Calculated properties

crystal  symmetry  case  theory  remark  result
MgBiO3  R3  Pb substituting for Bi (site 1 of 2), 25% Pb  HISS  -  theoretical gap between filled and empty levels 1.208 eV; net spin moment of the cell 1 μB; largest spin moment on one atom 0.194 μB
SbBrCl3  P1  neutral Cl-on-Br antisite (site 1 of 2), 30-atom cell  HSE06+D3(BJ)  -  theoretical gap between filled and empty levels 2.368 eV
Sr₆Sn₂O  #14  neutral vacancy on the Sr sublattice (V_Sr) (site 3 of 3), 36-atom cell  HSEsol  doubtful  theoretical gap between filled and empty levels 0.142 eV; net spin moment of the cell 2 μB
Pb₄Sn₂S₃Se₃  #1  Ga atom occupying a Pb lattice site (Ga_Pb) (site 4 of 4), 1 in 8  HSE  -  theoretical gap between filled and empty levels 0.000 eV
MoGa3  P42/mnm  -  r²SCAN  -  theoretical gap between filled and empty levels 0.199 eV; theoretical widest gap near the Fermi level 0.212 eV
CuBiMo₂O₈  #1  neutral interstitial Bi (Biᵢ), 36-atom cell  WC  -  theoretical gap between filled and empty levels 0.155 eV
Li₄UO₅  #87  P atom occupying an O lattice site (P_O) (next to 5 Li and 1 U), 1 in 20  r²SCAN  -  theoretical gap between filled and empty levels 0.799 eV
Sn₇Ge₅Si₄  #1  -  DFT-LDA  -  theoretical gap between filled and empty levels 0.000 eV
orthorhombic MnGeN₂  -  Sb atom occupying a Ge lattice site (Sb_Ge), 1 in 8  GGA-PBEsol  -  theoretical gap between filled and empty levels 0.000 eV
Cd₃SeTe₂  #115  Bi atom occupying a Te lattice site (Bi_Te) (site 2 of 3), 1 in 8  GGA-PBEsol  -  theoretical gap between filled and empty levels 0.000 eV
In3Al4N7  Imm2  neutral N vacancy (next to 3 Al and 1 In), 28-atom cell  DSH  -  theoretical gap between filled and empty levels 0.000 eV
NaCl-type SnSe  -  -  LAK  doubtful: the k-points may have missed a band edge, or a crossing of bands  theoretical gap between filled and empty levels 0.184 eV
Ca3MnN3  Cmcm  neutral N vacancy (6-fold site), 56-atom cell  r2SCAN-L  -  theoretical gap between filled and empty levels 0.060 eV
PbSn4STe4  I4/mmm  -  rVV10  -  theoretical gap between filled and empty levels 0.000 eV
In₃PAsSb  #115  neutral vacancy on the P sublattice (V_P) (site 1 of 2), 24-atom cell  HSE  -  theoretical gap between filled and empty levels 0.000 eV
Sn₆Ge₅Si₅  #156  Sb atom occupying a Ge lattice site (Sb_Ge) (site 3 of 5), 1 in 15  HSE  -  theoretical gap between filled and empty levels 0.000 eV
CsAgSnCl₆  #149  neutral vacancy on the Cl sublattice (V_Cl), 27-atom cell  revM11  -  theoretical gap between filled and empty levels 5.928 eV; net spin moment of the cell 1 μB; largest spin moment on one atom 0.320 μB
In5GaP2Sb4  Pmm2  neutral In vacancy (site 5 of 5), 24-atom cell  rMS-RPBEl  -  theoretical gap between filled and empty levels 0.000 eV
Cd2OS  I-42d  P substituting for S, 25% P  HSE  doubtful: the run may have ended in a false, metastable or unconverged electronic or spin state  theoretical gap between filled and empty levels 0.000 eV
YGaI4  C2/m  neutral Y-on-Ga antisite, 36-atom cell  HSE  -  theoretical gap between filled and empty levels 0.000 eV
spinel GeCu2O4  I41/amd  Nb substituting for Cu, 1 in 8  GGA-PBEsol  doubtful: it relaxed to a cell whose proportions differ from the given one's by over 8%  theoretical gap between filled and empty levels 0.000 eV
WO₂Cl₂  -  S atom occupying a Cl lattice site (S_Cl) in a sheet, 25% S  HSE  -  theoretical gap between filled and empty levels 1.315 eV; net spin moment of the cell 1 μB; largest spin moment on one atom 0.647 μB
CdHgTe2  P3m1  Au substituting for Hg (site 2 of 2), 1 in 8  WC  -  theoretical gap between filled and empty levels 0.000 eV
NbAs₂  #12  Zr atom occupying a Nb lattice site (Zr_Nb), 1 in 16  rev-vdW-DF2  -  theoretical gap between filled and empty levels 0.000 eV